Computed values

formula; space group; system; functional; net spin moment of the cell [μB]; largest spin moment on one atom [μB]
MgI2; P3m1; S substituting for I (site 3 of 6), 1 in 24; SCAN+rVV10; 1; 0.451